Simulation summary

With LDA, we obtain for Cs2Zn3N2Te [P6/mmm] an effective mass of electrons of 0.22 mₑ.